Calculated properties

[HSE06 ΔSCF on r2SCAN+rVV10 geometries] surface of dried amorphous SiO₂, with exposed Si atoms under strain and 1.4 free OH per square nanometre, C atom (bonded to 2 H, C and P) of intact adsorbed BuPO3H2, surface coverage 0.69 nm⁻² (remark: not checked against measurements; one small patch, and a learned potential made the glass; the surface is metastable, as it has a lower form; at best metastable, as a reacted form is lower): core-level C 1s binding-energy shift (relative to C bonded to 2 H, C and P in gaseous BuPO3H2) = 1.05 eV